Nb4SiBi2 in I4/mcm
functional: r²SCAN
Nb 4d PDOS at EF (states/eV/Nb atom): 0.88
Si 3p PDOS at EF (states/eV/Si atom): 0.11
Bi 6s PDOS at EF (states/eV/Bi atom): 0.027
Bi 6p PDOS at EF (states/eV/Bi atom): 0.15

YNiIr2B in No. 123
functional: r²SCAN
shear modulus: 87.6 GPa
Young's modulus (Y): 231 GPa
Poisson ratio (ν): 0.32
ρ: 12.7 g/cc
bulk modulus: 206 GPa
universal anisotropy index A^U: 0.66